First-principles data

formula & symmetry & system & method & remark & E$_{form}$ [eV] \\
\hline
CrMnCoSi & No. 216 & neutral Cr on the Co site (CrCo), 32-atom supercell, elemental reference states & DFT-r2SCAN & doubtful: the cell may not be fully relaxed & 0.46 \\
MgZn6O7 & Cm & neutral O vacancy (site 2 of 7), 28-atom cell, from the pure elements & mBEEF & doubtful: it includes the strain energy of another functional's geometry & 4.69 \\
La$_{3}$GaO & No. 12 & neutral O-site vacancy (VO), 30-atom supercell, elemental reference states & DFT-r2SCAN & - & 6.32 \\
Ti$_{2}$FePt$_{2}$CuAl$_{2}$ & No. 115 & neutral Cu on the Fe site (CuFe), 32-atom supercell, elemental reference states & DFT-PBEsol & - & 0.10 \\
ordered Sr$_{0.5}$Ca$_{0.5}$HfO$_{3}$ & No. 44 & neutral native O interstitial (O$_\text{i}$), 30-atom supercell, elemental reference states & DFT-r2SCAN & - & 0.88 \\
SrPtIn$_{4}$ & No. 11 & neutral native In interstitial (In$_\text{i}$), 24-atom supercell, elemental reference states & DFT-r2SCAN & doubtful: it includes the strain energy of another functional's geometry & 2.02 \\
MgSn$_{2}$O$_{3}$ & No. 59 & neutral Sn-site vacancy (VSn), 24-atom supercell, elemental reference states & HSE06+D3(BJ) & doubtful: it includes the strain energy of another functional's geometry & 2.41 \\
Li$_{2}$CuRhO$_{4}$ & No. 10 & neutral Li-site vacancy (VLi) (6-fold site), 32-atom supercell, elemental reference states & DFT-PBEsol & doubtful & 3.24 \\
RuSeTe & No. 198 & neutral Ru on the Te site (RuTe), 24-atom supercell, elemental reference states & DFT-r2SCAN & - & 3.23 \\
BaAuSn & Imm2 & neutral O interstitial, 24-atom cell, from the pure elements & SevenNet-l3i5 (machine-learned potential) & - & -2.74 \\
Al$_{7}$P$_{6}$As & No. 160 & neutral P-site vacancy (VP) (site 3 of 6), 56-atom supercell, elemental reference states & DFT-r2SCAN & - & 4.54 \\
In$_{4}$Ga$_{2}$PAs$_{5}$ & No. 1 & neutral In-site vacancy (VIn) (site 1 of 4), 36-atom supercell, elemental reference states & r2SCAN+D3(BJ) & - & 3.66 \\
Zr4P3S & R-3m & neutral S vacancy, 32-atom cell, from the pure elements & MACE-MPA-0 (machine-learned potential) & - & 2.75 \\
NbVB & No. 139 & neutral Nb-site vacancy (v$_\text{Nb}$), 30-atom supercell, elemental reference states & DFT-r2SCAN & - & 5.96 \\
BaMg$_{4}$In$_{8}$ & No. 12 & neutral N interstitial (N$_\text{i}$), 26-atom supercell, elemental reference states & DFT-HSE06 & doubtful: it includes the strain energy of another functional's geometry & 0.64 \\
LaTiGe$_{3}$ & No. 194 & neutral La-site vacancy (VLa), 30-atom supercell, elemental reference states & DFT-r2SCAN & - & 4.66 \\
CuGa5O8 & F-43m & neutral Ga vacancy (6-fold site), 28-atom cell, from the pure elements & DFT-PBEsol & - & 4.32 \\
MgPtAl & No. 62 & neutral Mg-site vacancy (VMg), 24-atom supercell, elemental reference states & DFT (LDA) & doubtful: it includes the strain energy of another functional's geometry & 2.46 \\
ScAl$_{2}$N$_{3}$ & No. 156 & neutral Al-site vacancy (VAl) (site 2 of 4), 48-atom supercell, elemental reference states & DFT-HSE06 & doubtful: it includes the strain energy of another functional's geometry & 8.78 \\
Pb$_{4}$Sn$_{3}$S$_{5}$Se$_{2}$ & No. 8 & neutral S on the Pb site (SPb) (site 1 of 4), 42-atom supercell, elemental reference states & PET-MAD-S 1.6 (machine-learned potential) & - & 1.64 \\
Co$_{6}$BSi$_{2}$ & No. 189 & neutral Co on the Si site (CoSi), 27-atom supercell, elemental reference states & DFT-HSE06 & doubtful: it includes the strain energy of another functional's geometry & -0.46 \\
YZnPS & - & neutral Zn-site vacancy (VZn) in a sheet, 32-atom supercell, elemental reference states & DFT-HSE06 & doubtful: it includes the strain energy of another functional's geometry & 2.88 \\
Co2Al2Ge & P-3m1 & neutral Ge vacancy, 30-atom cell, from the pure elements & DFT (LDA) & doubtful: it includes the strain energy of another functional's geometry & 3.66 \\
ordered PtSe$_{1.4}$Te$_{0.6}$ & No. 156 & neutral Pt-site vacancy (VPt) (site 2 of 5), 45-atom supercell, elemental reference states & HSE06+D3(BJ) & doubtful: it includes the strain energy of another functional's geometry & 3.14 \\
Sc$_{5}$Si$_{2}$Te & No. 69 & neutral Te on the Sc site (TeSc) (9-fold site), 32-atom supercell, elemental reference states & DFT-HSE06 & doubtful: it includes the strain energy of another functional's geometry & 0.38 \\
ordered CuI$_{0.75}$Cl$_{0.25}$ & No. 215 & neutral I-site vacancy (VI), 32-atom supercell, elemental reference states & DFT (LDA) & doubtful: it includes the strain energy of another functional's geometry & 2.78 \\
AgCu$_{7}$ & No. 10 & neutral Ag-site vacancy (VAg), 32-atom host supercell, Cu-rich regime & DFT-HSE06 & doubtful: it includes the strain energy of another functional's geometry & 0.72 \\
CoCNO2H5Cl2 & C2/c & neutral Cl vacancy, 48-atom cell, from the pure elements & rVV10 & doubtful: the cell isn't fully relaxed & 2.54 \\
LaOH & No. 166 & neutral La-site vacancy (VLa), 24-atom supercell, elemental reference states & r2SCAN+D3(BJ) & - & 12.00 \\
ordered Cd$_{0.75}$Zn$_{0.25}$S$_{0.25}$Te$_{0.75}$ & No. 38 & neutral Te on the S site (TeS), 32-atom supercell, elemental reference states & SOGGA & doubtful: it includes the strain energy of another functional's geometry & -0.12 \\
Sn4GeTe5 & C2/m & neutral O interstitial, 30-atom cell, from the pure elements & SevenNet-l3i5 (machine-learned potential) & - & -1.17 \\
TiAu & No. 123 & neutral Au on the Ti site (AuTi), 32-atom host supercell, Au-rich regime & DFT-r2SCAN & - & -0.20 \\